| compound | space group | functional | lowest Γ-point phonon frequency excluding acoustic modes (imaginary reported as negative) [cm⁻¹] |
|---|---|---|---|
| SbNi₂GaO₆ | R3 | MACE-MPA-0 (machine-learned potential) | 164.3 |